Computed values

HSE06@PBE predicts that the Zn3SSe2(11-20) surface (#156) (8.0 Å film) has a theoretical E_gap of 3.00 eV.
r2SCAN meta-GGA gives the (010) surface of Nb2AsP (Imm2) (8.5 Å film) a work function Φ of 4.62 eV.
r2SCAN+SOC gives the PtPdGeSi(010) surface (#26) (18.3 Å film) (remark: doubtful: it includes the strain energy of another functional's geometry) a surface energy per unit area of 1.62 J/m^2.
DFT-LDA gives the (11-20) surface of CaZn2Sb2 (P-3m1) (4.4 Å film) a VBM depth below vacuum of 4.74 eV.
GFN1-xTB (tight binding) predicts that aluminum indium gallium phosphide (AlIn2Ga2P5) (#119) has a VRH shear modulus G of 33.01 GPa, an E_Hill of 85.89 GPa, a single-crystal elastic constant C11 of 120.1 GPa, a single-crystal elastic constant C12 of 36.59 GPa, a single-crystal elastic constant C13 of 58.01 GPa and a single-crystal elastic constant C33 of 101.9 GPa.
PBE+D3(BJ) predicts that B8P3N5 (#8) (remark: doubtful: it includes the strain energy of another functional's geometry) has an excess enthalpy over a mechanical mixture of P63mc BN and P63mc BP of 472.4 meV atom⁻¹.
DFT (PBEsol) predicts that a gallium substitutional on germanium in ordered Ge1.5Si1.5N4 (#174) (1 in 6) has an energy of substitution of 0.93 eV.
r2SCAN+rVV10 gives a neutral vacancy on the nitrogen sublattice (site 3 of 4) in α-germanium nitride (28-atom cell) (remark: doubtful) a theoretical largest eigenvalue gap in the neighborhood of the Fermi level of 0.708 eV.
r2SCAN meta-GGA gives a silicon substitutional on arsenic (next to 3 Al and 1 Ga) in Ga2AlAs2Sb (#156) (1 in 8) a lattice parameter a of 4.100 Å, a lattice parameter c of 10.17 Å, an average distance from the impurity site to the 4 nearest atoms of 2.415 Å and a per-atom volume change ΔV/V_0 of -0.337 %.
DFT (PBEsol) predicts that a (111) film of CdF2 (about 10 Å thick, with Br for the outermost F) has an electron affinity of 5.18 eV.
DFT-LDA gives a neutral vacancy on the hafnium sublattice (next to 3 Se and 3 Te) in Hf2SSe2Te (#156) (24-atom cell, from the pure elements) (remark: doubtful: it includes the strain energy of another functional's geometry) a ΔE_f of 4.71 eV.
rVV10 gives CdSn5O6 (Pmm2) a mean density of states in a window of roughly ±0.4 eV centred on E_F of 0.123 states/eV per atom.
DFT (PBEsol) predicts that cobalt nickel arsenide (CoNiAs2) (#58) has an average volume per atom of 13.8 Å3/atom.
r2SCAN meta-GGA predicts that the rock-salt lead selenide(001) surface (15.5 Å film) has a mean NN distance of 2.953 Å, a slab thickness between the outermost nuclei of 12.20 Å and a closest atom–atom distance of 2.902 Å.
DFT (PBE) predicts that Rb2CdI2Cl2 (#139) (remark: doubtful) has a harmonic mean of the directional hole effective masses of 1.486 m₀.
DFT (PBEsol) gives the (10-10) surface plane of RuIr intermetallic (#164) (7.0 Å film) a mean density of states in a window of roughly ±0.2 eV centred on E_F of 1.209 states/eV per atom.